Computed values

With HSE06, we obtain for Rb2CaMgAs2 (P-4m2, #115) (remark: doubtful: it includes the strain energy of another functional's geometry) a ΔEf of -0.8 eV atom⁻¹. Calculations on AgGaSn (Fmmm, #69) with PET-OMat-S (machine-learned potential) yield a lowest ω_opt(Γ) (< 0 if imaginary) of 24.72 cm-1. With r2SCAN, we obtain for B19 CdAu (Pmma, #51) (cell parameters taken from ZrAu) a calculated VBM–CBM gap of 0.0 eV. Calculations on zirconium digermanide (ZrGe2) (Fddd, #70) with r²SCAN+rVV10 yield an electronic DOS in a window of about ±0.2 eV centered on the Fermi energy of 0.308 states/eV per atom. With PET-MAD-S 1.6 (machine-learned potential), we obtain for MgZn4Se4Te (Imm2) (remark: without LO-TO splitting) an ω_max(Γ) of 329 cm-1. Calculations on α-magnesium hydride (P42/mnm, #136) with PET-OMAD-S (machine-learned potential) (remark: without LO-TO splitting) yield an ω_max(Γ) of 1490 cm-1. With vdW-DF-C09, we obtain for Hf2ZrMoSe8 (C2/m, #12) (remark: not the ground state) a total magnetic moment per atom of 0.1 μB per atom. With LAK, we obtain for HfTe (P-6m2, #187) (at 2 gigapascals) an electronic DOS in a window of about ±0.2 eV centered on the Fermi energy of 0.106 states/eV per atom.